cubic W (Im3̄m), Cu on W's site at the top of the slip by 1/2[1-11] on (110) | RPBE on r2SCAN geometries (remark: not checked against measurements; the reference site may not be converged) | segregation energy (on the site nearest the fault plane, negative if bound): -0.804 eV
amorphous InGaZnO4 (cooled at 3 K/ps), O atom (neighbours Ga at 1.81 Å (which has 4 O), Zn at 1.89 Å (3 O), Zn at 1.97 Å (4 O); 2.97 Å from the defect) at an O vacancy holding one H (charge +1; as H on metal; the missing O was bonded to 2 Ga and 2 Zn; nearest metals Zn at 1.6 Å, Zn at 2.2 Å, Ga at 2.3 Å, Ga at 2.6 Å and Ga at 3.5 Å) | LAK on r2SCAN geometries (remark: such values missed their lab check; a learned potential made the glass) | quadrupole coupling C_Q of ¹⁷O: 4.43 MHz | field-gradient asymmetry η: 0.33
one Cl atom replacing one O atom in amorphous In-Ga-Zn oxide (In:Ga:Zn atomic ratio 3:2:1), E_F = E_CBM, chemical potentials from ½Cl₂ and ½O₂, O site with bonds of 1.88 Å to Ga, 1.98 Å to Zn, and 2.36 and 2.58 Å to In before substitution | DFT-r2SCAN (remark: a learned potential made the glass; not checked against measurements; one site in one model; in a larger cell the conduction band may take its electrons; includes a lasting rearrangement of the glass) | formation energy (charge -1): 3.03 eV
AlN (P63mc), Ga on Al's site at the threading edge (a-type) dislocation, Burgers vector 1/3⟨11-20⟩, line along [0001], glide plane (1-100), core structure: 4 ring, one defect per 10.0 Å of line | DFT-r2SCAN (remark: this method missed its lab check in Si; the clean core has a lower form, which was corrected for; the core shifts or is rebuilt, so it depends on the defects' spacing) | binding energy to the dislocation (positive if they attract, charge 0): 0.41 eV
N_O in amorphous Ga-Zn oxide (Ga:Zn = 1:2), on the site of a host O formerly bound to Zn (1.95 Å), Zn (1.97 Å), Zn (2.00 Å) and Zn (2.02 Å) | HSE06 (relaxed in HSE06) (remark: a learned potential made the glass; not checked against measurements, and a related check on crystals missed; one site in one model) | effective correlation energy U: 0.66 eV
4H-SiC (P63mc), vacancy of Si next to interstitial H, 4H polytype, charge -1, C3v symmetry | HSE06 at r2SCAN's lattice (remark: the ground state's spin is unsure) | bond length H-C (at the defect): 1.096 Å
silicon-rich amorphous SiN:H containing 13 at.% hydrogen (modeled as Si₅₂N₅₆H₁₆), reaction Si-H + H2O → Si-OH + H2 of one molecule with one Si-H bond, search over bonds of this kind, lowest result | PBE0-D3(BJ) on r2SCAN+rVV10 geometries (remark: the same calculation in r2SCAN+rVV10 missed its lab check on reaction energies; the glass is a bond-switching model) | reaction energy (from the free gas and the empty glass, with the by-product removed to the gas, negative if favourable): -1.21 eV
clean Ge(001)-(2×1) surface, ε_xx = ε_yy = −3.0%, reaction SiHCl3(g) → SiHCl2* + Cl* (dissociative adsorption; the two halves go to the two atoms of one dimer) at whichever two nearby dimer atoms give the lowest path (bare Ge and bare Ge), slab model with a 2.41 nm² lateral cell | rev-vdW-DF2//r2SCAN+rVV10 (remark: not checked against measurements) | adsorption energy before reaction (negative if bound): -0.35 eV | reaction energy (from the separated reactants to the product): -1.33 eV
amorphous indium gallium oxide with an atomic In:Ga ratio of 1:2, In atom (neighbours O at 2.12, 2.15, 2.19, 2.20 and 2.35 Å; H at 1.97 Å; nearest metal Ga at 3.02 Å; 1.97 Å from the defect) at an O vacancy holding two H (charge 0; as two H on metals; the missing O was bonded to 1 In and 2 Ga; nearest metals Ga at 1.9 Å, In at 2.4 Å, In at 3.1 Å, Ga at 3.3 Å and Ga at 3.4 Å) | LAK on r2SCAN geometries (remark: such values missed their lab check, which had only other elements; a learned potential made the glass; includes a lasting rearrangement of the glass) | quadrupole coupling C_Q of ¹¹⁵In: -130 MHz | field-gradient asymmetry η: 0.37
alpha-Al₂O₃ (R3̄c), Fe at an interstitial site, μ_i = μ_i(pure element) for every species | rev-vdW-DF2 with HSE06 band edges (remark: a lower state may be missing; not checked against measurements) | formation energy with Fermi level in mid gap: 5.64 eV | most stable charge with Fermi level in mid gap: 2 e
gaseous Rh(cod), name: (1,5-cyclooctadiene)rhodium | ωB97M-V//ωB97X-D3(BJ) (remark: a ground state's spin is unsure) | Rh 4d share of the extra electron's orbital in the relaxed anion: 60 % | C 2p share of the extra electron's orbital in the relaxed anion: 28 % | share of the extra electron's orbital in the relaxed anion that lies outside the free atoms' occupied shells: 8 % | root-mean-square radius of the extra electron's orbital in the relaxed anion: 1.8 Å
Ru monomer on Mo(110) with a quarter of the first-layer atoms replaced by Si | DFT-PBEsol (remark: the same calculation in r2SCAN+rVV10 missed its lab check on metal adatoms; the added element's arrangement is assumed) | adsorption energy from the free atom (negative if bound): -6.936 eV